Computed values

[PET-MAD-S 1.6 (machine-learned potential)] Bi2SbAsSe3Te3, sheet (remark: doubtful: the cell and its end members may not have kept one structure): ΔE_mix vs. isostructural 2D Bi2Sb2Se3Te3 and 2D Bi2As2Se3Te3 = -0.793 meV atom⁻¹